First-principles data

InGaZnO4 quenched into the amorphous state at 270 K ps⁻¹, O atom (bonded to 2 Ga and 1 Zn; 2.41 Å from the defect) at interstitial H (charge +1; as a hydroxyl; nearest metals Ga at 2.6 Å, Zn at 2.7 Å, In at 2.7 Å, In at 3.0 Å and In at 3.0 Å) by r2SCAN (remark: such values missed their lab check; a learned potential made the glass; includes a lasting rearrangement of the glass) -> quadrupole coupling C_Q of ¹⁷O 5.03 MHz, field-gradient asymmetry η 0.33